DFT results

Formula; System; Method; Remark; Δ_rG(25 °C) [kJ/mol]
reaction SiF3(SiH2F) + H2O → SiH3F + SiF3(OH) in aqueous solution; solutes in molecular (undissociated) form, 1 M in pure water, implicit solvation only; ωB97M-V/C-PCM//B3LYP-D4; checked against only a few measurements; -141.2